* O vacancy near the interface of SiO2 on the polar faces of 4H-SiC, 3.1 Å from interface 1 on the amorphous SiO2 side, Si-face (0001) 4H-SiC/SiO2 interface: TASK (remark: one site in one model; shallow levels aren't counted) favoured charge state with the Fermi energy at the 4H-SiC VBM 2 e, thermodynamically stable charge state with the Fermi level at the 4H-SiC CBM 0.00 e